Simulation summary

Y2HfPt9 [P4/mmm]
functional: r2SCAN
states at the Fermi level: 0.52 per eV per atom